DFT results

compound & system & functional & remark & ¹⁷O C_Q [MHz] \\
\hline
InGaZnO$_{4}$ in the amorphous phase & O atom (bonded to 1 In and 3 Ga; 2.63 Å from the defect) at an O vacancy (charge +2; the missing O was bonded to 1 In, 1 Ga and 1 Zn; nearest metals Ga at 2.1 Å, Zn at 2.1 Å, In at 2.5 Å, Ga at 3.0 Å and Zn at 3.4 Å) & LAK on r2SCAN geometries & such values missed their lab check; a learned potential made the glass & -2.64 \\